r2SCAN gives Pd4In3Sn2Sb in P3m1 (lattice fixed to that of Au4In3Sn2Sb) a theoretical band gap of 0.0 eV.

LDA gives K2TeO2F4 in I4/m a theoretical band gap of 3.3 eV.

HSE06+D3 predicts that GeH3Cl in Cmc21 (-2% biaxial strain parallel to (001)) has a theoretical band gap of 6.2 eV.

LDA predicts that NbGeO4 in Cmmm has a theoretical band gap of 0.0 eV.